Calculated properties

With PBEsol, we obtain for FeNi2Pt2 (R3m, No. 160) a S-wave velocity of the polycrystalline material of 2.668 km/s and a Debye temperature from elastic wave velocities of 380.2 K.
Calculations on AgRh3Pt5 (Fmm2) with PET-OMAD-S (machine-learned potential) yield a S-wave velocity of the polycrystalline material of 2.287 km/s and a Debye temperature from elastic wave velocities of 312.4 K.
Calculations on Co2PtNi2 (R-3m) with PBEsol yield a S-wave velocity of the polycrystalline material of 3.081 km/s and a Debye temperature from elastic wave velocities of 451.3 K.
Calculations on AgCu3Pd6Sr2 (P-6m2, No. 187) with MACE-MPA-0 (machine-learned potential) yield a S-wave velocity of the polycrystalline material of 2.231 km/s and a Debye temperature from elastic wave velocities of 279.5 K.
Calculations on AgAl2AuO4 (C2/m, No. 12) with SevenNet-l3i5 (machine-learned potential) yield a S-wave velocity of the polycrystalline material of 2.856 km/s and a Debye temperature from elastic wave velocities of 422.1 K.
With PET-OMAD-S (machine-learned potential), we obtain for Y6Cu6InGe2 (C2/m) a S-wave velocity of the polycrystalline material of 2.170 km/s and a Debye temperature from elastic wave velocities of 269.3 K.
With SevenNet-0 (machine-learned potential), we obtain for GdYNb2O8 (I-4m2) a S-wave velocity of the polycrystalline material of 2.277 km/s and a Debye temperature from elastic wave velocities of 308.5 K.
Calculations on B8MoU2W (Amm2, No. 38) with PET-OMat-S (machine-learned potential) yield a S-wave velocity of the polycrystalline material of 4.130 km/s and a Debye temperature from elastic wave velocities of 620.5 K.